Calculated properties

B2 RuGa (space group Pm-3m) by DFT-r2SCAN → density ρ 10.52 g/cm3, ΔE vs. competing phases 7 meV/atom, cohesive energy 4.88 eV per atom, total density of states (TDOS) at EF 0.88 per eV per atom